Calculated properties

PET-MAD-S 1.6 (machine-learned potential) run on TaMoC2 (#123) finished: volume per atom = 11 Å^3/atom
HSE06 run on LaPdSn (#62) finished: volume per atom = 24 Å^3/atom
PET-OMat-S (machine-learned potential) run on CrTiSiN (#160) finished: volume per atom = 12 Å^3/atom
HSE06+D3(BJ) run on Bi3SbS2Se4 (#6) finished: volume per atom = 26 Å^3/atom
PBEsol run on Cd4HgTeSSe3 (#6) finished: volume per atom = 29 Å^3/atom
r2SCAN run on Sr2Ca2SbBiO (#107) finished: volume per atom = 28 Å^3/atom
PBEsol run on CdHgZn6Te7Se (#8) finished: volume per atom = 29 Å^3/atom
r2SCAN run on AgCu7 (#123) finished: volume per atom = 12 Å^3/atom